Calculated properties

Task: estimate the r²SCAN+U result for RaCoO2Br (No. 63).
Answer: electron mass parallel to the c-axis 0.82 m_e and electron mass parallel to the a-axis 4.3 m_e

Task: estimate the HSE06 result for Lu(SeO3)Cl (No. 62).
Answer: computed smallest direct gap 6.08 eV and computed Eg^SOC 5.97 eV

Task: estimate the r2SCAN result for the potassium nickel sulfide K2Ni3S4 (No. 70).
Answer: rate of change of the band gap with pressure -6.6 meV/GPa, computed band gap volume deformation potential 0.17 eV, computed volume deformation potential of the minimum direct band gap 0.13 eV and hydrostatic bulk modulus 26.1 GPa

Q: What does r²SCAN+rVV10 give for the strontium silver bismuth sulfide Sr2AgBiS4 (No. 10)?
A: The energy above the hull (EAH) is 76 meV/atom, the atomisation energy per atom is 4.08 eV per atom, the volumetric mass density is 5.23 g/cm³ and the ΔEf with SOC is -1.292 eV per atom.